Computed values

| Compound | Space group | Case | Theory | Hole mobility calculated with full matrix elements [cm²/(V s)] |
|---|---|---|---|---|
| orthorhombic aurous sulfide (Au2S) | Pbcm, orthorhombic | carriers: holes | full matrix elements in PBEsol, on HSE06's bands | 470 |
| ZnTe | F-43m | carriers: holes | full matrix elements in PBEsol, on HSE06's bands | 150 |
| tetragonal MgK2H4 | I4/mmm, tetragonal | carriers: holes | full matrix elements in PBEsol, on HSE06's bands | 12 |
| BaGaSbO | Pmn21 | carriers: holes | full matrix elements in PBEsol, on HSE06's bands | 87 |
| trigonal Au3CsS2 | P-3m1, trigonal | carriers: holes | full matrix elements in PBEsol, on HSE06's bands | 43 |
| cubic BiAuRa2 | Fm-3m, cubic | carriers: holes | full matrix elements in PBEsol, on HSE06's bands | 140 |
| hexagonal YHSe | P6_3/mmc, hexagonal | carriers: holes | full matrix elements in PBEsol, on HSE06's bands | 220 |
| antifluorite dipotassium sulfide | - | carriers: holes | full matrix elements in PBEsol, on HSE06's bands | 0 |